First-principles data

[r²SCAN+rVV10] Ga7SbSe20(010) surface [Cm] (remark: perhaps lowered by a distortion): specific surface energy = 0.35 J/m2
[r²SCAN] ScInS3 [I4_1md]: donor level depth EC − ED (hydrogenic model) = 34.1 meV, donor Bohr radius = 16.1 Å, static permittivity εs in the screened Coulomb potential of a point charge = 13.1
[r²SCAN] Bi3AsS3 [P2_1/m]: ρ_calc = 6.75 g/cm3, energy relative to the most stable decomposition products = 56 meV/atom, E_coh = 2.90 eV atom⁻¹
[HSE06] ZnGaAlO4 [Imma]: calculated bandgap energy = 5.08 eV